## α-Al2O3 (R-3c), Sb on Al's site, net spin 0 μB at charge +2 and 1 μB at charge +1
r2SCAN results
remark: one charge is never the lowest (negative U); from an extrapolated curve; such barriers missed their lab check, and real ones can be far lower
classical capture barrier from the configuration-coordinate curves (electron capture at charge +2): 0.49 eV